When a pair made of a missing N atom and Si-site Ti in β-silicon nitride (charge 0, spin 1/2, on the N site with 3 Si at a mean 1.73 Å, about Cs symmetry) is calculated with DFT-HSE06, the net spin on all the N atoms is 0.16 electrons, the net spin on all the Si atoms is 0.21 electrons and the net spin on all the Ti atoms is 0.63 electrons.